Simulation summary

Task: estimate the r2SCAN + spin-orbit coupling result for holes in the valence band of Ca3Si3O8(OH)2 in #2 (remark: The holes are so heavy that they may hop rather than move in bands, which the calculation assumes).
Answer: peak τ-scaled power factor σS²/τ at 900 K 5.4 ×10¹⁰ W/(m K² s)

Task: estimate the r2SCAN result for a neutral Sb-site vacancy (V(Sb)) in IrSb in #194 (antimony-rich environment) (remark: ends as Ir on Sb's site, 4.8 Å from a vacancy of Ir).
Answer: formation energy 1.56 eV

Task: estimate the DD-RSH-CAM result for a substitutional Ti impurity at the Al site (Ti(Al)) in AlSb in #216.
Answer: (0/-) thermodynamic transition level above the valence band edge 0.88 eV and (0/-) thermodynamic transition level below the conduction band edge 0.92 eV

Task: estimate the r2SCAN + spin-orbit coupling result for NaVSi2O6 in C2/c.
Answer: V orbital moment for magnetization along [2 0 −1] -0.039 μ_B